{"compound": "the reaction AlCl4* → AlCl3* + Cl* on RhAl(110)", "method": "non-spin-polarized r2SCAN+rVV10//rev-vdW-DF2", "remark": "the same calculation in rev-vdW-DF2 missed its lab check; these minima needn't be the lowest", "forward barrier from the local minimum just before the transition state [eV]": 0.545, "reverse barrier from the local minimum just after the transition state [eV]": 0.740}
{"compound": "decomposition of surface-bound NCCN to surface-bound CCN and nitrogen adatom on Ru(0001)", "method": "non-spin-polarized r2SCAN+rVV10//rev-vdW-DF2 in VASP", "remark": "the same calculation in rev-vdW-DF2 missed its lab check; these minima needn't be the lowest", "forward barrier from the local minimum just before the transition state [eV]": 0.523, "reverse barrier from the local minimum just after the transition state [eV]": 0.307}
{"compound": "the reaction MoO2Br2* → MoO2Br* + Br* on Mo(111)", "method": "non-spin-polarized r2SCAN+rVV10//rev-vdW-DF2", "remark": "the same calculation in rev-vdW-DF2 missed its lab check; these minima needn't be the lowest", "forward barrier from the local minimum just before the transition state [eV]": 0.081, "reverse barrier from the local minimum just after the transition state [eV]": 0.004}
{"compound": "the reaction CHCHO* → HCO* + CH* on Rh(111)", "method": "non-spin-polarized r2SCAN+rVV10//rev-vdW-DF2", "remark": "the same calculation in rev-vdW-DF2 missed its lab check; these minima needn't be the lowest", "forward barrier from the local minimum just before the transition state [eV]": 0.538, "reverse barrier from the local minimum just after the transition state [eV]": 0.875}
{"compound": "dissociation of adsorbed Al(CH3)ClI to adsorbed AlClI and CH3 on Al3Sc(111)", "method": "non-spin-polarized r2SCAN+rVV10//rev-vdW-DF2 in VASP", "remark": "the same calculation in rev-vdW-DF2 missed its lab check; these minima needn't be the lowest", "forward barrier from the local minimum just before the transition state [eV]": 0.708, "reverse barrier from the local minimum just after the transition state [eV]": 0.580}
{"compound": "the reaction CH3CCHCCH3* → CH3CCHCCH2* + H* on NiAl(110)", "method": "non-spin-polarized r2SCAN+rVV10//rev-vdW-DF2 in VASP", "remark": "the same calculation in rev-vdW-DF2 missed its lab check; these minima needn't be the lowest", "forward barrier from the local minimum just before the transition state [eV]": 0.446, "reverse barrier from the local minimum just after the transition state [eV]": 0.416}
{"compound": "CCHCC(ads) → CHC(ads) + C2(ads) on Ir(211)", "method": "non-spin-polarized r2SCAN+rVV10//rev-vdW-DF2 in VASP", "remark": "the same calculation in rev-vdW-DF2 missed its lab check; these minima needn't be the lowest", "forward barrier from the local minimum just before the transition state [eV]": 0.589, "reverse barrier from the local minimum just after the transition state [eV]": 0.826}
{"compound": "CHCHCHCHCHCH* dissociation to 2 CHCHCH* on Cu(111)", "method": "non-spin-polarized r2SCAN+rVV10//rev-vdW-DF2 in VASP", "remark": "the same calculation in rev-vdW-DF2 missed its lab check; these minima needn't be the lowest", "forward barrier from the local minimum just before the transition state [eV]": 0.749, "reverse barrier from the local minimum just after the transition state [eV]": 0.100}